First-principles data

GaAlN<sub>2</sub> in P-4m2, No. 115, at p = 5 GPa | DFT-PBEsol | mean atomic volume: 10.7 Å³ per atom